Calculated properties

At the r2SCAN meta-GGA level, N bound to the C vacancy in trigonal Ta₂C in #164 (N coordinated by 6 Ta, vacancy formation energy included, N from NH₃ releasing H₂, removed C referenced to elemental C) (remark: not checked against measurements) shows an energy of solution ΔE_sol (ZPE not included) of 0.21 eV and a solution energy E_sol including zero-point energy of -0.21 eV.
At the HSE06 on r2SCAN+rVV10 geometries level, (Sc, P) co-doped anatase TiO₂ (1 Sc_Ti + 1 P_Ti in 16 f.u.) (relaxed to zero stress, lowest-energy configuration sampled) (remark: the same calculation in r2SCAN+rVV10 missed its lab check; these methods wrongly put other TiO2 phases below rutile) shows an E − E_rutile of -108.5 meV per formula unit.